Simulation summary

compound & system & functional & remark & Rice-Wang change in work of separation per solute atom, solute at its most stable site on either fracture surface (negative if embrittling) [eV] & change in the Griffith work of interfacial separation due to the solute (most stable site on either fracture surface) [J m⁻²] & surface segregation energy from an interstitial site in bulk TiSi$_2$, solute at its most stable site on either fracture surface (negative if bound) [eV] \\
\hline
interstitial H atom at the (011) twin interface of TiSi$_2$ (C54) & one impurity atom per 1.13 nm², a being the shortest cell edge and c the longest & r²SCAN & not checked against measurements & -0.64 & -0.09 & -1.09 \\